1. calcium vanadium oxide CaV2O4 in P1, no. 1: r²SCAN+U ΔHf -2.70 eV/atom